formula  system  method  remark  result
an N dangling bond (backed by two Ga and one Al) with added F near the interface of Si3N4 on the polar faces of Al0.25Ga0.75N  1.1 Å into the Al0.25Ga0.75N from interface 2, the N face, (000-1), of Al0.25Ga0.75N against Si3N4  HISS  one site in one model; the site was built around H, so may be tight; a lower structure may be missing; a nearby site is lower; a lower state of another sort isn't counted; not checked against measurements  dissociation energy for release of a free F atom, defect charge q = 0 in both initial and final states 2.51 eV; binding energy relative to an isolated F atom (positive if bound) with the Fermi level at the valence band maximum of Al<sub>0.25</sub>Ga<sub>0.75</sub>N 2.51 eV
substitutional C on the Si site with added F near the SiO<sub>2</sub>/4H-SiC{0001} interface  0.8 Å from the SiO<sub>2</sub>/4H-SiC(0001) Si-face interface (interface 1), on the 4H-SiC side  HISS  one site in one model; includes a wider rearrangement of the stack; not checked against measurements  energy gained on binding a free F atom with the Fermi level at the top of the 4H-SiC valence band 5.29 eV